Calculations on an O atom (neighbours Ga at 1.83 Å (which has 4 O), Zn at 1.95 Å (5 O), Zn at 1.98 Å (4 O)) in amorphous InGaZnO4 (defect-free, quenched sample 8, rearranged to a lower form, 1 eV broadening, energy scale calibrated to ZnO's measured peak) with r2SCAN with a full core hole (remark: such values missed their lab check; a learned potential made the glass) yield an O K-edge onset energy (σ = 0.25 Mb) of 532.10 eV, a normalized first moment of the O K-edge XAS spectrum over 528–548 eV of 538.62 eV, a X-ray absorption peak energy E$_p$ (O K edge, 1st of 4 peaks) of 535.5 eV, an O K-edge absorption peak energy (2nd of 4 peaks) of 540.2 eV, a hν at O K-edge XAS peak 3 of 4 of 543.5 eV and an O K-edge XAS peak position (4th of 4 peaks) of 547.0 eV.